First-principles data

R3m InGaZnO4 with 25% of the Zn atoms replaced by W (3.1×10²¹ cm⁻³), crystal with Ga and Zn in separate layers, periodic array of neutral dopants, at the undoped r2SCAN lattice, lowest competing form, site symmetry m; DFT-r2SCAN (remark: not checked against measurements); energy relative to the preferred form with site symmetry m: 0.01 eV; ⟨d_NN⟩ around W: 2.079 Å; smallest first-neighbour distance around tungsten: 1.969 Å; d_max(W–NN): 2.238 Å; displacement Δr of W relative to the host lattice site: 0.27 Å; supercell magnetic moment per dopant atom: 2.88 μ_B
2H-phase WS2 (P63/mmc) with 1% F-for-S substitution (dopant concentration 3.7×10²⁰ cm⁻³), bulk layered crystal, periodic array of neutral dopants, at the undoped r2SCAN+rVV10 lattice, a competing form, site symmetry 3m; r2SCAN+rVV10 (remark: not checked against measurements); energy relative to the preferred form with site symmetry m: 0.24 eV; ⟨d_NN⟩ around F: 2.300 Å; displacement Δr of F relative to the host lattice site: 0.18 Å; supercell magnetic moment per dopant atom: 1 μ_B